Simulation summary

Crystal; Space group; Case; Theory; Remark; Result
cassiterite (SnO2); -; Sn-site vacancy (VSn), total magnetic moment 0 μB for q = 0 and 1 μB for q = -1, metastable configuration at q = 0; HSE06; "the same atoms are lower as another defect; one vibration describes it poorly; such values missed their lab check"; "effective mode energy in charge state 0, one-dimensional 0/-1 configuration coordinate 74 meV; effective mode energy in charge state -1, one-dimensional 0/-1 configuration coordinate 36 meV"
corundum (Al2O3); -; substitutional C impurity at the O site (CO), charge q = 0, 2S = 2; HSE06 (partly with r²SCAN force constants) + T-matrix; "not checked against measurements; leaves out scattering by the defect's spin or reorientation"; lowest phonon resonance frequency (sharp or broad resonance) in the scattering phase shifts 8.6 THz
SiO2; P4_2/mnm; rutile type, tensile loading in the [001] direction, transverse and shear stresses relaxed; r2SCAN; -; "volume change at 1% tensile strain 0.4 %; volume change at 2.5% tensile strain 1.0 %; volume change at 5% tensile strain 2.1 %; volume change at 7.5% tensile strain 3.2 %; volume change at 10% tensile strain 4.4 %; volume change at 12.5% tensile strain 5.6 %"
ZnO; -; substitutional Sb impurity at the Zn site (SbZn), q = +1; r²SCAN + T-matrix; "not checked against measurements; the defect's scattering is probably a little low; a charged defect's resonance can depend on the cell's size"; lowest phonon resonance frequency (sharp or broad resonance) in the scattering phase shifts 1.5 THz
an O vacancy near the interface of amorphous La2O3 on amorphous SiO2; -; 0.5 Å into the amorphous La2O3 from interface 1; HSE06; "one site in one model; the defect moves or rebonds away from this site; a lower state of another sort isn't counted; a lower structure may be missing; this method missed its lab check"; (+2/+1) charge transition level above the a-La2O3 VBM 1.53 eV
antiparallel bilayer of GaSe-type AlS on GaS in AbbA AccA stacking; -; stacking written from the bottom layer up, anion sites capitalized, lattice mismatch fully accommodated by strain; optB86b-vdW; not checked against measurements; "stacking energy relative to AbbA BaaB 61.46 meV per unit cell; interlayer distance between facing atomic planes 3.717 Å; potential step ΔV (upper minus lower vacuum) 8.3 mV"
the reaction Ni(Me-amd)2* + H* → Ni(Me-amd)* + HMe-amd* on Al-terminated NiAl(100); -; HMe-amd: N,N'-dimethylacetamidine, Me-amd: N,N'-dimethylacetamidinate; r²SCAN+rVV10//rev-vdW-DF2; this method puts whole depositions too far uphill; ΔrE for separately adsorbed species -0.56 eV
MgO; -; substitutional Re impurity at the Mg site (ReMg), spin state with total moment 2 μB for defect charge +1 and 1 μB for defect charge 0; HSE06; "the carrier changes its orbital on the way; such barriers missed their lab check, and real ones can be far lower"; "ΔEb for e⁻ capture (Marcus), initial charge state +1 0.11 eV; hole capture barrier from Marcus theory (initial charge state 0) 2.40 eV"
Pt; Fm-3m; interstitial I (I_i), additional low-lying site, I in 6-fold Pt coordination, offset by 1.97 Å from the nearest unrelaxed Pt position; r2SCAN; "not checked against measurements; run without spin, though r2SCAN would give the crystal moments; the small cell strains the interstitial, raising its energy"; energy relative to r2SCAN's most stable site (I next to 9 Pt, host Pt displaced off the lattice sites), without zero-point energy 0.00 eV
hydroxylated m-ZrO2(-111) slab with 4.5 bridge-bonded OH per nm² of surface; -; "surface Zr atom (bonded to 6 O, and to N of the adsorbate; 1.1 Å below the adsorbate-free surface's top heavy atom) beside intact adsorbed Zr(NMe2)4, θ = 0.75 nm⁻²"; r²SCAN ΔSCF on r²SCAN+rVV10 geometries; "its lab check passed, but had no case like this; its calibration, in a metal, may not carry over; a bond of the surface opens; less sure for a transition metal in a compound"; Zr 3d5/2 BE (vs. E_vac of the adsorbate-free surface, one-point calibration to experiment) 186.34 eV
the gas-phase ion-pair formation e⁻ + AsMe2(NHtBu) → AsMe(NHtBu)⁺ + CH3⁻ + e⁻; -; -; ωB97M-V//ωB97X-D3(BJ); not checked against measurements; reaction threshold energy from thermochemistry at 0 K 8.87 eV
fluorinated m-HfO2(-111) at a coverage of 18.3 F atoms nm⁻²; -; "C atom (bonded to N and 3 C; one of 2 alike) of intact adsorbed SiH2(NHtBu)2, θ = 0.76 nm⁻²"; HSE06 ΔSCF on r²SCAN+rVV10 geometries; "not checked against measurements; the surface is metastable, as it has a lower form; a bond of the surface opens"; core-level C 1s binding-energy shift (relative to C bonded to N and 3 C in gaseous SiH2(NHtBu)2) 0.03 eV